[r²SCAN + SOC] cubic GeTe, hole carriers (remark: The undoped crystal's own electrons and holes change the coefficient by 10 μV/K or more up to 10¹⁸ per cm³ at 300 K, up to 10¹⁹ at 600 K and up to 10²⁰ at 900 K, and the second set's often at heavier doping and lower temperature too. Those values hang on the gap, and on giving electrons and holes the same relaxation time. r2SCAN can close a real gap. HSE06 gives these bands a gap of 0.29 eV): maximum PF/τ at 300 K with a Seebeck coefficient of at least 100 μV/K in magnitude = 56 ×10¹⁰ W/(m K² s)